Calculated properties

[revPBE+D3] portlandite Ca(OH)2: enthalpy of formation = -1.9 eV atom⁻¹ [measured: formation enthalpy -986.09 kJ/mol (single crystal, 298.15 K, solution calorimetry)]
[DFT-PBEsol] InPS4 in I-4: enthalpy of formation = -0.4 eV atom⁻¹